Calculated properties

At the r2SCAN level, trigonal NiCuRu [P3m1] shows a formation energy from the elements of 0.20 eV atom⁻¹.
According to PBE, tetragonal RuCoAl2 [P4/mmm] has a formation energy from the elements of -0.60 eV atom⁻¹.
At the r2SCAN level, hexagonal TiNbAlC [P-6m2] shows a formation energy from the elements of -0.76 eV atom⁻¹.
At the PBE level, trigonal Hf2CP [P-3m1] shows a formation energy from the elements of -0.93 eV atom⁻¹.
At the PBEsol level, L12 ScPd3 [Pm-3m] shows a formation energy from the elements of -0.86 eV atom⁻¹.
According to PBEsol, tetragonal Ti2CuAl [P4/mmm] has a formation energy from the elements of -0.26 eV atom⁻¹.
According to PBEsol, fluorite TiO2 [Fm-3m] has a formation energy from the elements of -2.90 eV atom⁻¹. In experiments on TiO2 (phase not stated), the formation enthalpy is -944.7 kJ/mol (298 K).
According to SevenNet-l3i5 (machine-learned potential), hexagonal TiTaCo6 [P-6m2] has a formation energy from the elements of -0.27 eV atom⁻¹.
At the r2SCAN level, B2 PdCa shows a formation energy from the elements of -0.66 eV atom⁻¹.
According to LDA, half-Heusler TiNiGe [F-43m] has a formation energy from the elements of -0.78 eV atom⁻¹.
According to SevenNet-l3i5 (machine-learned potential), trigonal VNbCN [P3m1] has a formation energy from the elements of -0.71 eV atom⁻¹.
According to LDA, cubic MoRuSi [F-43m] has a formation energy from the elements of -0.24 eV atom⁻¹.